Relaxed structures from a DFT study of Re on Zr's site in HfZrO4 (P-1)

They can include metastable forms and reference structures, such as a clean host or a free molecule. Learned potentials proposed many of the starting structures, and made any amorphous part.

A periodic cell (Hf12O48ReZr11, charge -2, atomic moments summing to 1 μB), relaxed in r2SCAN with forces of up to 0.18 eV/Å left:
72
Lattice="-6.0065 5.1987 -5.2178 -6.0416 -5.2094 -5.2139 -3.3502 0.0228 10.493" pbc="T T T"
Re -10.124 0.177 -7.15
O -8.467 -0.927 -6.886
Hf -7.319 -2.422 -6.275
Hf -7.443 2.756 -6.327
O -9.135 1.653 -5.991
O -10.923 -1.216 -5.352
O -6.27 -3.948 -5.099
O -6.257 1.241 -5.091
O -11.537 1.448 -4.888
O -8.073 -1.788 -4.351
O -8.111 3.438 -4.438
Hf -9.83 -2.784 -4.125
Hf -9.829 2.325 -4.116
Zr -12.028 -0.18 -3.712
Zr -6.925 -0.242 -3.669
O -8.636 0.865 -3.362
O -10.47 -1.35 -2.707
O -5.319 -1.344 -2.695
O -5.292 3.799 -2.735
O -5.881 -3.851 -2.456
O -5.827 1.358 -2.473
O -10.925 1.322 -2.389
O -12.805 -0.917 -1.801
O -7.635 -0.897 -1.764
O -2.533 -0.885 -1.818
O -7.633 4.301 -1.821
Zr -14.5 0.204 -1.468
Zr -4.24 0.246 -1.497
Zr -9.348 0.221 -1.424
Hf -6.432 -2.415 -1.036
Hf -6.412 2.872 -1.048
O -8.193 -3.473 -0.764
O -3.026 1.735 -0.782
O -8.13 1.725 -0.741
O -10.057 -1.287 -0.085
O -4.893 -1.238 -0.09
O -5.356 1.314 0.14
O -10.46 1.308 0.197
O -12.41 -1.685 0.811
O -7.284 -1.652 0.798
O -7.223 3.53 0.802
Hf -8.96 -2.776 1.126
Hf -8.905 2.38 1.136
Zr -6.014 -0.229 1.535
Zr -0.87 -0.232 1.514
Zr -11.327 -0.158 1.709
O -2.628 0.87 1.793
O -7.781 -4.278 1.872
O -7.691 0.934 1.868
O -12.501 1.525 2.05
O -4.445 -1.371 2.517
O -9.593 3.851 2.514
O -9.562 -1.339 2.554
O -10.08 -3.839 2.787
O -9.976 1.354 2.826
O -4.914 1.362 2.76
O -6.774 -0.948 3.388
Zr -3.33 0.236 3.716
Zr -8.465 0.205 3.758
Hf -5.562 -2.382 4.193
Hf -5.557 2.848 4.166
O -7.245 1.697 4.486
O -7.247 -3.551 4.565
O -3.997 -1.263 5.123
O -9.152 3.913 5.131
O -9.118 -1.284 5.18
O -4.474 1.3 5.376
O -6.399 -1.543 5.944
Hf -8.05 2.378 6.331
Hf -8.039 -2.803 6.406
Zr -5.142 -0.197 6.761
O -6.844 0.95 7.105

A periodic cell (Hf12O48ReZr11, charge -3), relaxed in r2SCAN with forces of up to 0.20 eV/Å left:
72
Lattice="-6.0065 5.1987 -5.2178 -6.0416 -5.2094 -5.2139 -3.3502 0.0228 10.493" pbc="T T T"
Re -10.207 0.247 -7.28
O -8.522 -0.899 -6.912
Hf -7.354 -2.383 -6.282
Hf -7.456 2.764 -6.292
O -9.148 1.674 -5.972
O -10.946 -1.223 -5.299
O -6.285 -3.937 -5.137
O -6.248 1.234 -5.074
O -11.535 1.454 -4.869
O -8.086 -1.767 -4.354
O -8.078 3.433 -4.407
Hf -9.821 -2.794 -4.104
Hf -9.793 2.331 -4.11
Zr -12.023 -0.178 -3.692
Zr -6.909 -0.25 -3.653
Zr -6.74 5.004 -3.628
O -8.625 0.86 -3.343
O -10.462 -1.353 -2.687
O -5.29 -1.32 -2.678
O -5.209 3.718 -2.693
O -6.021 -3.732 -2.506
O -5.835 1.336 -2.454
O -10.915 1.321 -2.372
O -12.802 -0.912 -1.784
O -7.628 -0.899 -1.75
O -2.523 -0.872 -1.801
O -7.58 4.319 -1.784
Zr -4.236 0.246 -1.485
Zr -14.513 0.218 -1.444
Zr -9.341 0.222 -1.411
Hf -6.419 -2.396 -1.001
Hf -6.392 2.863 -1.019
O -3.041 1.749 -0.771
O -8.18 -3.473 -0.731
O -8.122 1.726 -0.723
O -10.038 -1.292 -0.088
O -4.883 -1.228 -0.065
O -10.449 1.312 0.208
O -5.356 1.308 0.16
O -12.385 -1.708 0.811
O -7.293 -1.634 0.819
O -7.233 3.534 0.828
Hf -8.97 -2.769 1.141
Hf -8.904 2.386 1.158
Zr -6.007 -0.23 1.556
Zr -11.363 -0.134 1.716
O -2.624 0.867 1.814
O -7.779 -4.263 1.896
O -7.685 0.936 1.881
O -12.442 1.599 2.065
O -4.437 -1.369 2.538
O -9.592 3.867 2.527
O -9.583 -1.323 2.562
O -10.09 -3.819 2.783
O -9.964 1.367 2.847
O -4.912 1.359 2.776
O -6.784 -0.965 3.391
Zr -3.3 0.241 3.715
Zr -8.472 0.204 3.767
Hf -5.554 -2.377 4.208
Hf -5.553 2.851 4.176
O -7.23 1.678 4.49
O -7.224 -3.563 4.589
O -3.981 -1.265 5.131
O -9.115 3.904 5.142
O -9.127 -1.283 5.19
O -4.464 1.294 5.378
O -6.397 -1.518 5.938
Hf -8.039 2.368 6.338
Hf -8.04 -2.83 6.428
Zr -5.136 -0.195 6.768
O -6.836 0.949 7.121

A periodic cell (Hf12O48ReZr11, charge -4, atomic moments summing to 1 μB), relaxed in r2SCAN with forces of up to 0.38 eV/Å left:
72
Lattice="-6.0065 5.1987 -5.2178 -6.0416 -5.2094 -5.2139 -3.3502 0.0228 10.493" pbc="T T T"
Re -10.093 0.455 -7.286
O -8.463 -0.769 -6.869
Hf -7.378 -2.349 -6.328
Hf -7.411 2.788 -6.299
O -9.107 1.746 -5.984
O -6.384 -3.911 -5.171
O -11.012 -1.36 -5.193
O -6.263 1.251 -5.088
O -11.523 1.38 -4.926
O -8.111 -1.782 -4.36
O -8.115 3.431 -4.389
Hf -9.864 -2.782 -4.137
Hf -9.828 2.32 -4.122
Zr -6.915 -0.263 -3.673
Zr -12.055 -0.215 -3.695
O -8.643 0.842 -3.37
O -10.447 -1.349 -2.677
O -5.328 -1.349 -2.688
O -5.265 3.858 -2.724
O -6.011 -3.825 -2.57
O -5.828 1.386 -2.478
O -10.94 1.325 -2.417
O -2.509 -0.84 -1.771
O -7.625 4.315 -1.798
O -12.733 -0.858 -1.726
O -7.611 -0.89 -1.733
Zr -4.262 0.209 -1.51
Zr -9.365 0.19 -1.433
Zr -14.42 0.275 -1.358
Hf -6.403 -2.452 -1.054
Hf -6.426 2.87 -1.04
O -3.109 1.797 -0.858
O -8.191 -3.474 -0.773
O -8.169 1.734 -0.758
O -9.993 -1.327 -0.12
O -4.89 -1.274 -0.087
O -5.394 1.242 0.132
O -10.536 1.312 0.148
O -13.37 0.443 0.677
O -7.287 3.492 0.834
O -12.258 -1.923 0.946
O -7.244 -1.718 0.875
Hf -8.972 2.384 1.124
Hf -8.977 -2.788 1.16
Zr -0.843 -0.214 1.503
Zr -6.045 -0.219 1.55
Zr -11.52 -0.074 1.669
O -7.833 -4.371 1.825
O -2.672 0.829 1.767
O -7.769 0.894 1.827
O -4.471 -1.38 2.514
O -9.585 3.858 2.541
O -9.548 -1.337 2.566
O -10.136 -3.827 2.745
O -4.927 1.389 2.749
O -10.066 1.387 2.782
O -6.674 -0.704 3.525
Zr -8.529 0.224 3.745
Zr -3.327 0.244 3.705
O -7.448 -3.121 4.137
Hf -5.596 -2.37 4.141
Hf -5.547 2.823 4.201
O -7.33 1.805 4.429
O -4.003 -1.249 5.125
O -9.148 -1.251 5.203
O -9.177 3.892 5.15
O -4.473 1.263 5.352
O -6.277 -1.828 6.101
Hf -8.027 -2.89 6.329
Hf -8.033 2.407 6.354
Zr -5.122 -0.209 6.787
O -6.927 0.795 7.014

A periodic cell (Hf12O48ReZr11, charge -5), relaxed in r2SCAN with forces of up to 0.30 eV/Å left:
72
Lattice="-6.0065 5.1987 -5.2178 -6.0416 -5.2094 -5.2139 -3.3502 0.0228 10.493" pbc="T T T"
Re -10.185 0.399 -7.266
O -8.528 -0.816 -6.926
Hf -7.355 -2.325 -6.321
Hf -7.392 2.81 -6.261
O -9.103 1.754 -5.987
O -10.973 -1.355 -5.197
O -6.24 -3.885 -5.111
O -6.271 1.29 -5.066
O -11.525 1.394 -4.887
O -8.103 -1.78 -4.356
O -8.091 3.438 -4.365
Hf -9.836 -2.809 -4.103
Hf -9.828 2.327 -4.097
Hf -4.67 -3.045 -3.896
Zr -12.046 -0.255 -3.719
Zr -6.912 -0.259 -3.666
O -8.649 0.842 -3.366
O -10.432 -1.381 -2.664
O -5.335 -1.359 -2.661
O -5.269 3.811 -2.674
O -5.821 1.354 -2.46
O -6.123 -3.825 -2.442
O -10.972 1.255 -2.376
O -12.769 -0.923 -1.807
O -2.524 -0.864 -1.779
O -7.618 -0.884 -1.74
O -7.619 4.305 -1.74
Zr -4.245 0.21 -1.49
Zr -14.395 0.314 -1.471
Zr -9.371 0.193 -1.401
Hf -6.445 -2.418 -0.995
Hf -6.415 2.836 -1.019
O -8.132 1.707 -0.759
O -3.062 1.76 -0.813
O -8.232 -3.438 -0.74
O -9.992 -1.337 -0.104
O -4.877 -1.264 -0.066
O -12.905 1.005 0.04
O -5.358 1.235 0.163
O -10.423 1.3 0.186
O -7.206 3.377 0.847
O -12.351 -1.784 0.873
O -7.232 -1.68 0.881
Hf -8.953 2.385 1.136
Hf -8.888 -2.803 1.284
O -7.95 -4.625 1.604
Zr -6.002 -0.223 1.617
Zr -0.812 -0.202 1.56
Zr -11.525 -0.023 1.643
O -2.664 0.82 1.811
O -7.759 0.872 1.857
O -4.477 -1.418 2.528
O -9.64 -1.286 2.548
O -9.59 3.853 2.576
O -10.164 -3.847 2.783
O -10.08 1.402 2.811
O -4.916 1.367 2.785
O -7.684 -2.973 3.327
O -6.651 -0.696 3.598
Zr -8.518 0.224 3.755
Zr -3.34 0.214 3.784
Hf -5.881 -2.565 4.2
Hf -5.524 2.834 4.212
O -7.323 1.794 4.456
O -4.022 -1.272 5.168
O -9.197 -1.187 5.172
O -9.121 3.96 5.188
O -4.501 1.276 5.401
O -6.359 -1.828 6.118
Hf -8.036 2.404 6.351
Zr -5.12 -0.235 6.764
O -6.903 0.836 7.038

A periodic cell (Hf12O48ReZr11, charge -2, atomic moments summing to 1 μB), relaxed in r2SCAN with forces of up to 0.21 eV/Å left:
72
Lattice="-6.0065 5.1987 -5.2178 -6.0416 -5.2094 -5.2139 -3.3502 0.0228 10.493" pbc="T T T"
Re -10.039 0.355 -7.259
O -8.442 -0.814 -6.87
Hf -7.344 -2.395 -6.297
Hf -7.372 2.8 -6.299
O -9.112 1.732 -6.047
O -10.948 -1.316 -5.203
O -6.335 -3.921 -5.148
O -6.248 1.256 -5.095
O -11.484 1.378 -4.945
O -8.089 3.426 -4.403
O -8.064 -1.786 -4.344
Hf -9.838 -2.768 -4.118
Hf -9.828 2.337 -4.119
Zr -12.021 -0.199 -3.68
Zr -6.913 -0.23 -3.662
O -8.638 0.853 -3.388
O -10.438 -1.344 -2.658
O -5.311 -1.346 -2.684
O -5.215 3.883 -2.725
O -5.847 -3.832 -2.522
O -5.8 1.407 -2.475
O -10.919 1.343 -2.411
O -2.487 -0.844 -1.766
O -7.59 4.324 -1.801
O -7.592 -0.864 -1.729
O -12.733 -0.832 -1.692
Zr -4.237 0.226 -1.498
Zr -9.339 0.211 -1.427
Zr -14.462 0.252 -1.431
Hf -6.412 -2.426 -1.03
Hf -6.388 2.884 -1.024
O -8.175 -3.457 -0.781
O -8.141 1.752 -0.753
O -3.066 1.793 -0.837
O -9.984 -1.299 -0.089
O -4.875 -1.261 -0.081
O -5.359 1.266 0.144
O -10.497 1.298 0.177
O -7.236 3.506 0.845
O -7.221 -1.713 0.87
O -12.247 -1.874 0.95
Hf -8.951 -2.783 1.143
Hf -8.92 2.391 1.123
O -13.285 0.563 1.16
Zr -0.86 -0.217 1.505
Zr -6.01 -0.211 1.558
Zr -11.343 -0.133 1.692
O -7.807 -4.349 1.83
O -2.624 0.844 1.777
O -7.735 0.898 1.847
O -4.437 -1.372 2.521
O -9.557 3.858 2.55
O -9.533 -1.347 2.575
O -10.103 -3.84 2.76
O -10.042 1.38 2.788
O -4.898 1.385 2.76
O -6.678 -0.775 3.527
Zr -3.31 0.238 3.717
Zr -8.476 0.235 3.755
Hf -5.561 -2.384 4.169
Hf -5.523 2.839 4.204
O -7.381 -3.271 4.293
O -7.29 1.798 4.448
O -3.992 -1.254 5.138
O -9.117 -1.256 5.198
O -9.14 3.92 5.156
O -4.452 1.273 5.363
O -6.265 -1.83 6.136
Hf -8.055 -2.782 6.328
Hf -8.007 2.403 6.357
Zr -5.11 -0.206 6.786
O -6.897 0.811 7.027

A periodic cell (Hf12O48ReZr11, charge -4, atomic moments summing to 1 μB), relaxed in r2SCAN with forces of up to 0.55 eV/Å left:
72
Lattice="-6.0065 5.1987 -5.2178 -6.0416 -5.2094 -5.2139 -3.3502 0.0228 10.493" pbc="T T T"
Re -10.149 0.382 -7.239
O -8.551 -0.839 -6.985
Hf -7.344 -2.346 -6.314
Hf -7.384 2.81 -6.277
O -9.124 1.742 -6.024
O -10.966 -1.345 -5.204
O -6.233 -3.882 -5.078
O -6.277 1.296 -5.075
O -11.524 1.395 -4.898
O -8.108 -1.766 -4.374
O -8.111 3.44 -4.385
Hf -9.841 -2.798 -4.108
Hf -9.851 2.33 -4.093
Hf -4.649 -3.068 -3.882
Zr -12.044 -0.252 -3.719
Zr -6.912 -0.256 -3.671
O -8.65 0.851 -3.38
O -10.433 -1.379 -2.662
O -5.34 -1.384 -2.659
O -5.271 3.855 -2.672
O -5.817 1.368 -2.467
O -6.034 -3.869 -2.385
O -10.971 1.266 -2.384
O -12.764 -0.923 -1.802
O -2.531 -0.874 -1.783
O -7.633 4.298 -1.756
O -7.628 -0.882 -1.748
Zr -4.246 0.212 -1.491
Zr -14.385 0.306 -1.466
Zr -9.369 0.203 -1.412
Hf -6.473 -2.407 -0.985
Hf -6.416 2.841 -1.019
O -8.13 1.712 -0.761
O -3.053 1.756 -0.811
O -8.241 -3.433 -0.738
O -10.015 -1.312 -0.091
O -4.89 -1.263 -0.066
O -12.894 0.987 0.059
O -5.356 1.242 0.161
O -10.417 1.302 0.183
O -7.204 3.388 0.841
O -12.355 -1.768 0.879
O -7.237 -1.684 0.888
Hf -8.943 2.393 1.135
Hf -8.888 -2.812 1.291
Zr -0.864 -0.213 1.542
O -7.945 -4.621 1.614
Zr -6.005 -0.215 1.616
Zr -11.443 -0.054 1.594
O -2.648 0.838 1.817
O -7.762 0.876 1.861
O -4.48 -1.416 2.531
O -9.652 -1.288 2.544
O -9.586 3.845 2.586
O -10.159 -3.858 2.801
O -10.094 1.39 2.798
O -4.91 1.365 2.784
O -7.69 -2.97 3.353
O -6.649 -0.693 3.604
Zr -8.507 0.227 3.76
Zr -3.348 0.211 3.792
Hf -5.878 -2.557 4.199
Hf -5.522 2.83 4.208
O -7.325 1.803 4.465
O -4.03 -1.271 5.174
O -9.203 -1.186 5.165
O -9.139 3.962 5.196
O -4.501 1.285 5.413
O -6.364 -1.841 6.128
Hf -8.039 2.407 6.354
Zr -5.124 -0.234 6.771
O -6.905 0.838 7.037

A periodic cell (Hf24O96ReZr23, charge -4, atomic moments summing to 1 μB), relaxed in r2SCAN with forces of up to 0.15 eV/Å left:
144
Lattice="4.2063 -10.4216 -5.2528 -4.2767 -10.3946 5.2606 -6.9153 -0.0147 -10.4522" pbc="T T T"
Zr -3.535 -10.653 -14.178
O -2.654 -9.059 -13.052
O -4.32 -11.309 -12.275
O -4.308 -6.137 -12.25
Hf -3.061 -7.678 -11.551
Hf -3.109 -12.754 -11.527
O -4.893 -13.846 -11.275
O -4.863 -8.698 -11.268
O -6.744 -11.702 -10.578
O -6.719 -6.513 -10.565
O -6.713 -1.349 -10.555
O -6.765 -16.874 -10.54
O -1.643 -11.783 -10.449
O -2.175 -9.045 -10.196
O -3.971 -12.126 -9.654
O -3.919 -6.944 -9.659
Hf -5.618 -18.539 -9.374
Hf -5.63 -13.24 -9.374
Hf -5.601 -8.053 -9.372
Hf -0.498 -8.103 -9.389
Hf -5.569 -2.821 -9.348
Zr -2.738 -15.876 -8.96
Zr -2.688 -10.643 -8.957
Zr -7.845 -15.881 -8.895
Zr -7.859 -10.656 -8.93
Zr -2.702 -5.468 -8.944
Zr -7.823 -5.421 -8.913
O -4.472 -14.778 -8.684
O -4.459 -4.407 -8.664
O -4.469 -9.562 -8.645
O 0.696 -9.579 -8.648
O -6.272 -11.784 -7.977
O -6.257 -6.591 -7.955
O -1.13 -6.599 -7.959
O -6.268 -16.969 -7.915
O -1.103 -11.785 -7.912
O -6.171 -1.35 -7.938
O -6.761 -14.272 -7.701
O -1.651 -14.27 -7.735
O -6.774 -9.078 -7.725
O -1.6 -9.094 -7.676
O -6.716 -3.817 -7.714
Re -5.021 -20.369 -7.262
O -3.439 -16.485 -7.018
O -8.521 -11.296 -6.974
O -3.431 -11.3 -7.021
O 1.709 -11.299 -7.012
O -3.425 -6.105 -7.004
O -8.455 -5.92 -6.944
Zr -5.184 -15.423 -6.731
Zr -5.193 -10.225 -6.726
Zr -0.024 -10.21 -6.73
Zr -5.156 -4.983 -6.729
O -9.266 -8.332 -6.35
Hf -2.34 -18.048 -6.31
Hf -7.373 -12.822 -6.269
Hf -2.285 -12.811 -6.308
Hf -7.406 -7.602 -6.34
Hf -2.259 -7.62 -6.302
O 1.141 -8.656 -6.057
O -4.026 -19.08 -5.982
O -9.127 -13.884 -6.01
O -3.984 -13.895 -6.033
O -3.971 -8.708 -6.016
O -3.971 -3.453 -6.042
O -5.77 -11.764 -5.415
O -5.827 -16.902 -5.309
O -0.727 -16.919 -5.34
O -0.706 -11.705 -5.321
O -5.801 -6.489 -5.337
O -0.697 -6.501 -5.345
O -6.302 -14.382 -5.096
O -1.185 -14.353 -5.112
O -6.332 -9.115 -5.131
O -1.159 -9.149 -5.086
O -6.289 -3.962 -5.098
O -1.142 -3.952 -5.108
O -9.151 -9.969 -4.591
O -3.049 -17.373 -4.4
O -3.026 -12.162 -4.403
O 2.102 -12.174 -4.428
O -8.095 -7.041 -4.383
O -3.015 -6.975 -4.405
O 2.113 -6.949 -4.437
O -2.947 -1.797 -4.357
O -8.038 -12.341 -4.311
Hf -4.796 -13.187 -4.117
Hf 0.396 -13.233 -4.147
Hf -4.766 -8.057 -4.137
Hf 0.42 -8.04 -4.14
Hf -4.724 -2.785 -4.133
Zr -1.867 -15.853 -3.704
Zr -1.836 -10.646 -3.687
Zr -1.828 -5.443 -3.704
Zr -7.321 -10.488 -3.585
O 1.544 -14.765 -3.454
O 1.553 -9.573 -3.461
O -3.591 -14.73 -3.421
O -3.551 -9.535 -3.412
O -3.559 -4.367 -3.426
O -0.259 -16.962 -2.723
O -5.338 -11.773 -2.689
O -0.252 -11.782 -2.726
O -5.36 -6.562 -2.729
O -0.239 -6.582 -2.729
O -0.77 -19.463 -2.504
O -5.903 -14.26 -2.471
O -0.747 -14.262 -2.489
O -0.733 -9.065 -2.478
O -5.857 -9.031 -2.487
O -0.714 -3.877 -2.486
O -2.579 -16.485 -1.787
O -2.553 -11.286 -1.769
O -2.538 -6.092 -1.765
O -7.594 -11.172 -1.613
Zr -4.315 -15.387 -1.507
Zr 0.854 -15.383 -1.499
Zr -4.335 -10.208 -1.52
Zr 0.877 -10.195 -1.534
Zr -4.283 -4.999 -1.504
Zr 0.896 -5.01 -1.514
Hf -1.376 -18.009 -1.081
Hf -1.388 -12.809 -1.075
Hf -6.528 -12.732 -1.066
Hf -1.377 -7.614 -1.063
Hf -1.335 -2.396 -1.072
O -3.108 -13.882 -0.784
O -3.089 -8.679 -0.776
O -3.077 -3.476 -0.798
O -4.913 -11.697 -0.056
O -0.408 -19.515 0.074
O -0.294 -14.331 0.128
O -5.401 -9.139 0.145
O -0.271 -9.14 0.117
O -0.247 -3.948 0.125
O -2.121 -12.188 0.84
O -2.099 -6.966 0.869
Hf -3.861 -13.235 1.133
Hf -3.831 -8.05 1.142
Zr -6.041 -10.633 1.575
O -2.679 -14.751 1.828
O -2.687 -9.605 1.794
O -4.471 -11.779 2.558
Zr -3.275 -10.139 3.861

A periodic cell (Hf24O96ReZr23, charge -4, atomic moments summing to 1 μB), relaxed in r2SCAN:
144
Lattice="4.2063 -10.4216 -5.2528 -4.2767 -10.3946 5.2606 -6.9153 -0.0147 -10.4522" pbc="T T T"
Zr -3.533 -10.648 -14.161
O -2.68 -9.098 -12.877
O -4.326 -11.318 -12.27
O -4.318 -6.123 -12.249
Hf -3.116 -12.76 -11.507
Hf -3.124 -7.632 -11.486
O -4.89 -13.838 -11.263
O -4.893 -8.679 -11.235
O -6.782 -16.832 -10.561
O -6.732 -11.694 -10.586
O -6.707 -6.492 -10.564
O -1.641 -11.76 -10.453
O -6.665 -1.286 -10.536
O -2.172 -9.031 -10.181
O -3.966 -17.471 -9.618
O -3.965 -12.119 -9.643
O -3.943 -6.921 -9.629
Hf -5.622 -13.248 -9.366
Hf -0.499 -8.099 -9.393
Hf -5.576 -2.825 -9.352
Hf -5.638 -8.042 -9.335
Hf -5.58 -18.681 -9.103
Zr -2.745 -15.905 -8.973
Zr -7.86 -10.694 -8.975
Zr -7.831 -15.882 -8.907
Zr -2.687 -10.635 -8.942
Zr -7.798 -5.418 -8.881
Zr -2.708 -5.443 -8.925
O -4.474 -14.783 -8.677
O 0.705 -9.566 -8.653
O -4.469 -9.539 -8.632
O -4.442 -4.359 -8.644
O -6.265 -11.806 -7.972
O -6.259 -6.596 -7.953
O -1.134 -6.593 -7.958
O -6.279 -17.009 -7.882
O -1.102 -11.783 -7.912
O -6.162 -1.348 -7.897
O -6.76 -14.297 -7.697
O -1.653 -14.273 -7.731
O -6.805 -9.129 -7.702
O -1.578 -9.089 -7.672
O -6.716 -3.811 -7.706
Re -5.074 -20.44 -7.238
O -8.569 -11.355 -7.068
O -9.486 -8.202 -7.139
O -3.452 -16.51 -7.029
O -3.429 -11.303 -7.018
O 1.706 -11.318 -7.028
O -3.426 -6.094 -6.996
O -8.426 -5.913 -6.887
Zr -5.176 -15.417 -6.72
Zr -5.174 -10.199 -6.72
Zr -0.003 -10.203 -6.728
Zr -5.194 -5.028 -6.707
Hf -2.301 -18.038 -6.288
Hf -7.377 -12.813 -6.305
Hf -2.27 -12.808 -6.308
Hf -7.686 -7.78 -6.287
Hf -2.235 -7.605 -6.303
O -4.043 -19.094 -6.028
O -9.114 -13.895 -5.995
O -3.986 -13.888 -6.028
O -3.914 -8.705 -6.017
O 1.192 -8.687 -6.023
O -3.979 -3.469 -6.038
O -5.811 -11.739 -5.405
O -5.847 -16.874 -5.29
O -0.722 -16.897 -5.325
O -0.696 -11.699 -5.321
O -5.828 -6.502 -5.306
O -0.667 -6.493 -5.341
O -8.676 -9.428 -5.199
O -6.317 -14.346 -5.083
O -1.175 -14.34 -5.107
O -6.197 -9.123 -5.109
O -1.139 -9.141 -5.083
O -6.294 -3.959 -5.089
O -1.144 -3.941 -5.113
O -3.067 -17.361 -4.421
O -8.132 -12.184 -4.4
O 2.129 -12.158 -4.424
O -3.028 -12.145 -4.405
O 2.136 -6.963 -4.421
O -2.992 -6.945 -4.412
O -2.974 -1.748 -4.415
Hf -4.792 -13.173 -4.113
Hf 0.412 -13.237 -4.142
Hf -4.735 -8.024 -4.14
Hf 0.43 -8.035 -4.137
Hf -4.722 -2.785 -4.137
Zr -1.857 -15.862 -3.706
Zr -1.828 -10.637 -3.684
Zr -7.254 -10.451 -3.695
Zr -1.813 -5.424 -3.7
O 1.564 -14.762 -3.44
O -3.594 -14.725 -3.423
O 1.587 -9.553 -3.442
O -3.53 -9.511 -3.388
O -3.542 -4.339 -3.417
O -0.3 -16.947 -2.722
O -0.24 -11.776 -2.731
O -5.375 -11.742 -2.71
O -5.355 -6.558 -2.706
O -0.231 -6.577 -2.728
O -0.798 -19.5 -2.461
O -0.74 -14.264 -2.494
O -5.902 -14.246 -2.468
O -0.714 -9.06 -2.478
O -5.871 -9.032 -2.478
O -0.703 -3.87 -2.481
O -2.588 -16.51 -1.783
O -2.541 -11.276 -1.755
O -7.677 -11.233 -1.774
O -2.526 -6.067 -1.77
Zr -4.303 -15.39 -1.51
Zr 0.868 -15.39 -1.485
Zr -4.298 -10.169 -1.49
Zr 0.882 -10.185 -1.524
Zr -4.275 -4.987 -1.495
Zr 0.892 -5.001 -1.514
Hf -1.332 -17.997 -1.057
Hf -1.377 -12.823 -1.089
Hf -6.546 -12.74 -1.083
Hf -1.368 -7.594 -1.069
Hf -1.31 -2.378 -1.063
O -3.109 -13.883 -0.807
O -3.089 -8.626 -0.779
O -3.054 -3.465 -0.786
O -4.931 -11.693 -0.082
O -0.237 -19.495 0.148
O -0.281 -14.319 0.131
O -0.289 -9.128 0.128
O -0.237 -3.922 0.139
O -5.394 -9.122 0.164
O -2.076 -12.28 0.823
O -2.065 -6.94 0.858
Hf -3.847 -13.239 1.12
Hf -3.714 -8.056 1.258
Zr -6.023 -10.621 1.568
O -2.805 -9.85 1.569
O -2.684 -14.771 1.813
O -4.474 -11.795 2.557
Zr -3.25 -10.1 3.745
